Simulation summary

Within r2SCAN, tetragonal Ta3Co in P4/mmm, tetragonal is found to have a crystal density of 15.58 g cm⁻³, a mean nearest-neighbour (NN) spacing of 2.724 Å, a lattice parameter along the a axis of 3.187 Å, a c of 6.315 Å and a mean distance d_avg of the 8 nearest atoms from the Co site of 2.695 Å.
cubic La6Sc2SO in Fm-3m, cubic was studied in r2SCAN, where its crystal density equals 5.259 g cm⁻³, its mean nearest-neighbour (NN) spacing equals 2.814 Å, its lattice parameter along the a axis equals 10.71 Å, its mean separation ⟨d⟩ between oxygen and its 6 closest neighbors equals 2.535 Å and its mean separation ⟨d⟩ between sulfur and its 6 closest neighbors equals 2.818 Å.